{"compound": "tetragonal barium tin tetrafluoride", "method": "r2SCAN+D3(BJ)", "hole eff. mass (directional harmonic avg.) [m0]": 2.061}
{"compound": "cubic strontium zirconium oxide", "space_group": "Pm-3m", "system": "vanadium-on-zirconium substitution, substituted fraction x = 1/8", "method": "PBE", "a-axis lattice constant [Å]": 4.138, "average of the 6 shortest interatomic distances from the doping site [Å]": 1.981, "relative change in volume per atom [%]": -2.410}
{"compound": "tetragonal CsFe2As2", "space_group": "I4/mmm", "method": "MACE-MPA-0 (machine-learned potential)", "atomic volume [Å^3/atom]": 22.1}
{"compound": "TaNb2Ge6", "space_group": "C222", "method": "PBEsol", "D(E) averaged from about 0.4 eV below to about 0.4 eV above E_F [states/eV per atom]": 0.347, "formation energy referenced to the P3212 phases of TaGe2 and NbGe2 [meV/atom]": -1.203}